the gas-phase dissociation In(OH)2⁺ → In(OH) + OH⁺; ωB97M-V//ωB97X-D3(BJ) (remark: not checked against measurements); dissociation energy at 0 K 7.00 eV
gas-phase reaction Al(CH3)3 + Si(OH)2(OSiH3)2 → Al(OSi(OH)(OSiH3)2)(CH3)2 + CH4, second reactant: a molecular model of a geminal silanol; surface modeled: silica; PBE0-D3(BJ)//ωB97X-D3(BJ) (remark: not checked against measurements); enthalpic barrier at 298 K from infinitely separated reactants along the singlet reaction path -38.3 kJ mol⁻¹